Compound & System & Functional & Remark & Areal energy difference ΔE/A (polarised up minus polarised down) [J/m2] & top-electrode voltage needed to cancel the built-in energy bias between the two polarities, to first order [V] \\
\hline
a shorted capacitor of polar (Pca21) Hf0.5Zr0.5O2 (001) between Ti-ended TiN(111) electrodes & 8 cation planes thick, ordered alloy, rock-salt TiN strained to fit the film, abrupt single-domain model, polarization counted from cubic fluorite, with La in place of all the outermost cations and 1/2 O removed for each outermost cation at its top interface & r2SCAN+rVV10 & not checked against measurements & -0.30 & 0.33 \\